crystal; system; theory; remark; result
the aqueous cleavage of the Sc-O bond of ScF2(H2O)-OSc(OH)2(H2O) (a cluster model of Sc2O3) by F⁻; 3 further explicit waters, etchant at 1 mol/L, a path on which the metal first binds the new group; PBE0-D3(BJ)/SMD//B3LYP-D4; "this method missed its lab check; the change with temperature is unreliable; the metal has fewer neighbors than in many solids, so may react far more easily than its film; the metal may hold too few waters; ωB97M-V's barriers on metals are below measured ones; forms with a further bridge, which can be much lower, were left out"; log10(k_Eyring/s⁻¹) per bond at 80 °C with 1 mol/L etchant 5.9
hydrolytic B-O cleavage of B(OH)2-OSi(OH)3 (a cluster representing borosilicate glass) by aqueous acid (H3O⁺); no further explicit waters, etchant at 1 mol/L, associative path; r2SCAN-D4/SMD//B3LYP-D4; "this method missed its lab check; the change with temperature is unreliable; with so few waters the separated reactants lie too high, so the etchant seems too reactive"; "log10(k_Eyring/s⁻¹) per bond at 80 °C with 1 mol/L etchant 0.5; log10(k_Eyring/s⁻¹) per bond at 160 °C with 1 mol/L etchant 2.8"
In–O bond cleavage in In(OH)2(H2O)-OIn(OH)2(H2O) (a cluster model of In2O3) by HCl in aqueous solution; 3 further explicit waters, etchant at 1 mol/L, its parts already together, a path on which the metal first binds the new group; r2SCAN-D4/SMD//B3LYP-D4; "this method missed its lab check; the change with temperature is unreliable; the metal has fewer neighbors than in many solids, so may react far more easily than its film; the metal may hold too few waters; ωB97M-V's barriers on metals are below measured ones; forms with a further bridge, which can be much lower, were left out"; log10 of the Eyring rate constant per bond (s⁻¹) at 80 °C and 1 M preassociated etchant 8.2
H3O⁺-assisted cleavage of the Si-Si bond in the silicon model cluster SiH(SiH3)2-SiH3 by HF in water; 3 further explicit waters, etchant at 1 mol/L, its parts already together, associative path; PBE0-D3(BJ)/SMD//B3LYP-D4; "this method missed its lab check; the change with temperature is unreliable"; log10 of the Eyring rate constant per bond (s⁻¹) at 80 °C and 1 M preassociated etchant -11.4